First-principles data

NiCr2O7 [P21/c], temperature: 300 | r2SCAN+U | four-phonon scattering fraction for heat-carrying modes at 300 K from the Boltzmann transport equation with r2SCAN+U: 20.1 % | r2SCAN+U BTE phonon MFP at 50% thermal conductivity accumulation at 300 K: 41.6 nm
Mg$_3$MnO$_4$ [R-3m], temperature: 300 | r2SCAN+U | four-phonon scattering fraction for heat-carrying modes at 300 K from the Boltzmann transport equation with r2SCAN+U: 7.8 % | r2SCAN+U BTE phonon MFP at 50% thermal conductivity accumulation at 300 K: 19.8 nm